DFT results

Crystal; Space group; System; Method; Volume [Å³ per atom]
NiRu₂Ge₂; P4/mbm; under 5 GPa pressure; PET-OMat-S (machine-learned potential); 13.8
MgSnP2O8; C2/m; -0.5% biaxial strain in the (010) plane; MACE-MPA-0 (machine-learned potential); 11.9